With r2SCAN+rVV10, we obtain for the band of the Hf-O stretch of OH bonded to Hf (mixed with the motion of the slab's own bonds; torsion of OH bonded to Hf; one mode per cell) at the reacting site before the step O-H* + ZrCl4 → O-ZrCl3* + HCl on (-111) facet of monoclinic HfO₂ hydroxylated to 2.3 terminal and 2.3 bridging OH sites per nm² (supercell cross-section 1.3 nm²) (remark: not checked against measurements; less sure, as it couples to atoms that were held) an absolute IR intensity A per cell (E-field perpendicular to the surface) of 1.3 km/mol.
With r2SCAN meta-GGA, we obtain for Cu migration by the vacancy mechanism in RhSi [Pnma] (on Si's site, paired with a vacancy of Si, axes b < a < c) (remark: this method missed its lab check) an E_a for diffusion at constant c_v of 0.33 eV.